formula  case  functional  net spin magnetic moment per cell [μ_B]  largest local magnetic moment (spin contribution) [μ_B]
tetragonal calcium wolframate  substitutional Mn on the W site, dopant: Mn, 12.5%  r2SCAN+rVV10  1  0.828